Computed values

SevenNet-0 (machine-learned potential) predicts that cubic CeZrNi4 [F-43m, no. 216] ([111] axis strained uniaxially by +2%) has a strain energy of 1.805 meV per atom and a uniaxial tensile stress (negative in compression) of 1.975 GPa.
PBE gives tetragonal ordered Zr0.75Ti0.25O2 [I-42m, no. 121] (+1.5% equibiaxial strain in (001)) a volume of 11.5 Å^3/atom.